Calculated properties

compound  space group  method  volumetric thorium density ρ_Th (RPA) [g/cc]
Th$_2$C$_2$Sb  C2/c  derived from the RPA on the volume (on r2SCAN's orbitals)  7.06